bare amorphous HfO2, tetrakis(tert-butoxo)hafnium adsorbed, 1.19 nm² cell, gas at 10 Pa
functional: transition-state theory on rev-vdW-DF2//r2SCAN+rVV10
remark: this method missed its lab check on desorption; crowded by its periodic images; one patch of a glass that a learned potential made
log10 of the equilibrium fractional coverage of the molecular (non-dissociated) precursor state at 250 °C, ignoring its reactions: 0.0